According to r2SCAN+U, the K2NiF4-type MnSr2O4 (001) surface (O termination above Sr, from the bulk band edges) has an ionization energy of 3.9 eV.
According to r2SCAN+rVV10 with HSE06 band edges, the Se_Br defect in hexagonal CdCsBr3 has a transition level above valence band (+3/+1) of 0.37 eV, a transition level below conduction band (+3/+1) of 3.75 eV, a transition level above valence band (+1/0) of 1.31 eV, a transition level below conduction band (+1/0) of 2.81 eV, a transition level above valence band (0/-1) of 1.70 eV and a transition level below conduction band (0/-1) of 2.42 eV.
According to r2SCAN+rVV10, trigonal Ga2SeS in P-3m1 has an exfoliation energy of 15.4 meV/Å², an exfoliation energy of 45 meV/atom, a layer step in vacuum level of 0.21 eV and a layer thickness between outermost nuclei of 4.66 Å.
At the r²SCAN level, the orthorhombic ScY2N3 (103) surface in Immm (ScY2N3 termination above ScY2N3, from the bulk band edges) shows an ionization energy of 3.4 eV.